Formula; System; Theory; Remark; Result
gallium vacancy near the interface of HfO2 with the (110) surface of GaAs; 5.0 Å into GaAs from interface 2, lower (110) face of GaAs against HfO2, site bonded to 4 As; DFT-HSE06; "one site in one model; the defect moves or rebonds away from this site; this method missed its lab check"; 69Ga isotropic hyperfine interaction at the main spin-bearing atom, charge state +2 1209.2 MHz
N vacancy with 2 F atoms added near the interface between SiO2 and the polar faces of Al0.25Ga0.75N; site in Al0.25Ga0.75N, distance to interface 1 = 1.3 Å, Al0.25Ga0.75N(0001) metal face next to SiO2; DFT-HSE06; "one site in one model; this method missed its lab check"; 69Ga isotropic hyperfine interaction at the main spin-bearing atom, charge state 0 5206.4 MHz
As vacancy near the interface of Al2O3 on an As-terminated GaAs(001) surface; 3.6 Å into the GaAs from interface 1, the upper As-terminated (001) face of GaAs against Al2O3, at a site bonded to 4 Ga; DFT-HSE06; "one site in one model; the defect moves or rebonds away from this site; this method missed its lab check"; 69Ga isotropic hyperfine interaction at the main spin-bearing atom, charge state 0 2026.6 MHz
an As vacancy near the interface of pseudomorphic In0.5Al0.5As on In0.5Ga0.5As(001); 9.5 Å into the In0.5Ga0.5As from interface 2, at a site bonded to 2 Ga + 2 In; DFT-HSE06; "one site in one model; this method missed its lab check"; 69Ga isotropic hyperfine interaction at the main spin-bearing atom, charge state -2 813.8 MHz
an O vacancy with added 2 H near the interface of amorphous SiO2 on β-Ga2O3(-201); 1.0 Å into the β-Ga2O3 from interface 1; DFT-HSE06; "one site in one model; the passivant doesn't stay bonded at the defect; the defect moves or rebonds away from this site; its depth differs with its charge; this method missed its lab check"; 69Ga isotropic hyperfine interaction at the main spin-bearing atom, charge state +3 5667.6 MHz
O vacancy with added H and F near the interface of Al2O3 on GaN(0001); depth 0.8 Å in a-Al2O3 from interface 1 with the Ga face (0001) of GaN; DFT-HSE06; "one site in one model; this method missed its lab check"; 69Ga isotropic hyperfine interaction at the main spin-bearing atom, charge state +1 3450.1 MHz